Calculations on Mn$_2$B$_3$ (space group Cmcm, orthorhombic) with r2SCAN yield a formation energy from the elements of -0.35 eV atom⁻¹.
With r2SCAN, we obtain for Na3In3SnO8 (space group R-3m) a Na-site V$_{zz}$ of -0.54 ×10²¹ V/m², a η$_Q$(Na) of 0.50, a Na quadrupolar coupling constant C$_Q$ (absolute value) of 1.37 MHz, a highest-frequency Na NQR line of 0.711 MHz, an In-site V$_{zz}$ of 7.13 ×10²¹ V/m² and a η$_Q$(In) of 0.06.
With r2SCAN, we obtain for WIrPt (space group Imm2, orthorhombic) a Fermi-level density of states of 0.52 per eV per atom.
Calculations on RbLa$_2$AgS$_4$ (space group Cmcm, orthorhombic) with r2SCAN+rVV10 yield a calculated band gap E$_g$ of 1.82 eV.